Calculated properties

| formula | space group | method | remark | mixing energy relative to In2GaAlSb4 and In2GaAlAs4 in the Pmm2 structure [meV per atom] |
|---|---|---|---|---|
| In4Ga2Al2SbAs7 | Amm2 | PBE+D3 | doubtful: it includes the strain energy of another functional's geometry | 5.665 |
| AlGaIn2Sb3As | #38 | GGA-PBEsol | - | 10.76 |